Computed values

La3Mn2N5 (space group Immm); r2SCAN meta-GGA; unscreened plasma frequency 0.77 eV; root-mean-square Fermi velocity 1.50 ×10⁵ m/s; product of electrical resistivity ρ and carrier mean free path λ 129 ×10⁻¹⁶ Ω m²; minimum unscreened plasma frequency 0.63 eV; maximum plasma frequency 0.90 eV; ρ × λ (best axis) 99.6 ×10⁻¹⁶ Ω m²
cubic perovskite Cl3MnTl; r²SCAN+U+rVV10; nearest-neighbour Mn–Cl distance 2.49 Å; nearest-neighbour Tl–Cl distance 3.53 Å
La2Al3Sn (space group Pmm2); r2SCAN meta-GGA; volume 26.3 Å^3/atom
AuGa5La (space group P4/mmm); r2SCAN meta-GGA; interband ε_2 at 0.5 eV 75; interband ε_2 at 0.75 eV 57; interband ε_2 at 1 eV 51; interband ε_2 at 1.25 eV 34; interband ε_2 at 1.5 eV 29; interband ε_2 at 2 eV 31
hexagonal Sn5Ti6; r2SCAN meta-GGA; unscreened free-carrier plasma energy ħω_p 1.82 eV; lowest principal unscreened plasma frequency 1.53 eV; first (lowest) plasmon energy 16.90 eV; total solar absorptance of an opaque surface 47 %; fraction of daylight transmitted by a 10-nm-thick film 29 %; width of the hyperbolic frequency range 0.00 eV
YMgAu6 (space group C2/m); r2SCAN meta-GGA; reflectivity (450 nm) 54 %; reflectivity (550 nm) 65 %; reflectivity (633 nm) 73 %; reflectivity (650 nm) 74 %
Cs2F7Te (space group C2/c); r2SCAN meta-GGA; DOS effective mass m_d* of the conduction band 8.3 m_e; effective density of states at the conduction band edge at 300 K 6e+20 cm^-3; splitting between the lowest CB and the next like-spin CB 4.20 eV; hole effective mass 18 m_e; hole density-of-states effective mass 17 m_e; hole effective density of states (Nv) at 300 K 1.7e+21 cm^-3
Ba4CaAl5Sn (space group P-6m2); r2SCAN meta-GGA; number of electrons in occupied 5p states per Sn atom 4.3; Sn 5p-band center vs. E_F (occupied states) -1.09 eV
Ir3PdSi4Sr2 (space group P-4m2); r2SCAN meta-GGA; volume-specific absorption cross-section σ_abs/V of a small sphere in H₂O (400–700 nm) 27 μm²/μm³; volume-specific absorption cross-section σ_abs/V of a small sphere in H₂O (700–1350 nm) 4.4 μm²/μm³
AgHgI (space group Pm); r²SCAN+rVV10; m_h at 18° to [100] 0.49 m_e; hole effective mass m_h* at 18° from the (001) normal 1.7 m_e; hole effective mass along b 3.6 m_e
Ag4Ca2In5 (space group Immm); r2SCAN meta-GGA; CIELAB lightness 86; redness (a*) -1; CIELAB b* 2; CIELAB chroma C* 2
C14H12ClN5 (space group P-1); r²SCAN+rVV10; electron band mass 14.00 m_e